DFT results

DFT (PBEsol) predicts that BaP2Ti (R-3m) has an incompressibility of 76 GPa.